Calculated properties

formula & space group & system & theory & remark & result \\
\hline
CaSn2Te3 & #164 & (10-10) surface, 11.6 Å slab & PBEsol & - & surface energy σ 0.48 J m-2 \\
Be3N2 & - & (10-10) thin film, ≈7 Å thick, Be → Mg substitution at the outermost Be sites & HISS & - & calculated minimum direct band gap 2.123 eV \\
F8Ge2Zr & #12 & isolated sheet, thickness 1 layer & HISS & - & ionization potential (IP) 8.22 eV \\
Ni & Fm-3m & W substituting for Ni, 3.7% W & rMS-RPBEl & - & electronic DOS in a window of about ±0.4 eV centered on the Fermi energy 1.137 states/eV per atom; spin polarisation of the electronic states near the Fermi level -63.69 %; total spin magnetic moment of the cell 15.94 μ_B; maximum local spin moment 0.811 μ_B \\
As4Ga5InSb2 & #25 & Si on the Ga site (site 3 of 5), 1 of 10 replaced & HSE06 & - & substitution energy 1.59 eV \\
Ni2SbSn2 & #2 & As on the Sb site, 1 of 6 replaced & LDA & doubtful: it includes the strain energy of another functional's geometry & substitution energy -0.07 eV \\
CuRh2Sr3 & #167 & neutral vacancy on the Sr sublattice, 24-atom simulation cell, with respect to the elemental phases & vdW-DF-cx & doubtful: it includes the strain energy of another functional's geometry & defect formation energy 2.60 eV \\
Cl2Cs2F4Rh & #139 & (1 0 0) surface, 13.8 Å slab & PBEsol & - & surface energy σ 0.13 J m-2 \\
Hf3RhPd2Al3 & P-62m & - & HSEsol & - & calculated electronic band gap 0.00 eV \\
Al2Ga3P4Sb & #8 & (0 1 0) surface, 3.9 Å slab & HSE06 & - & surface energy σ 0.61 J m-2 \\
Au2CoLa5 & #55 & (0 1 0) surface, 12.4 Å slab & r2SCAN+rVV10 & - & workfunction 2.72 eV \\
Br4Cl2PdRb2 & #139 & neutral vacancy on the Cl sublattice, 36-atom simulation cell & r2SCAN+D3(BJ) & - & total spin magnetic moment of the cell 1 μ_B; maximum local spin moment 0.493 μ_B \\
Ag5Au4 & #139 & (1 1 0) surface, 18.3 Å slab & r2SCAN & - & electronic DOS in a window of about ±0.2 eV centered on the Fermi energy 0.245 states/eV per atom \\
Pb5S3Se2 & #139 & (1 1 0) surface, 9.0 Å slab & PBEsol & - & conduction band minimum below the vacuum level 3.64 eV \\
NbPtSi & #62 & (0 1 0) surface, 5.7 Å slab & BEEF-vdW & doubtful: it includes the strain energy of another functional's geometry & surface energy σ 2.38 J m-2 \\
Al2CaO4 & #11 & C on the O site (site 2 of 4), 1 of 32 replaced & HSE06 & - & cell parameter a 5.563 angstrom; lattice constant b 3.787 angstrom; unit-cell edge length c 7.066 angstrom; doped-site bond distance d_avg, averaged over the 4 nearest neighbours 2.037 angstrom; lattice volume change on a per-atom basis 1.121 % \\
CsLaSTe & #160 & (11-20) surface, 4.5 Å slab & HISS & - & calculated minimum direct band gap 3.484 eV \\
Pt2S3Se3Ti & #8 & - & HSE06+D3(BJ) & - & calculated largest gap near EF 1.154 eV; calculated HOMO-LUMO gap 1.154 eV \\
SrCaPt & F-43m & neutral Ca vacancy, 48-atom cell & PBEsol & - & calculated HOMO-LUMO gap 0.000 eV \\
Ga2SeS & Pm & sheet, 2 layers & HSE12s & - & calculated minimum direct band gap 2.620 eV; hole conductivity effective mass (directional harmonic mean) 4.039 m0 \\
Ag6AlMg & #187 & - & r2SCAN+rVV10 & doubtful & electronic DOS in a window of about ±0.4 eV centered on the Fermi energy 0.296 states/eV per atom \\
orthorhombic GdInO3 & - & - & PBEsol+SOC & - & magnetization M 1.39 μB/atom \\
β-CdO4U & - & neutral U-on-Cd antisite, 24-atom simulation cell & PBEsol & - & mean outward NN displacement Δr around the defect -0.157 angstrom; maximum change in position of a host atom 0.167 angstrom \\
Sr2PdSn3 & Fmmm & - & r2SCAN & - & electronic DOS in a window of about ±0.4 eV centered on the Fermi energy 0.419 states/eV per atom \\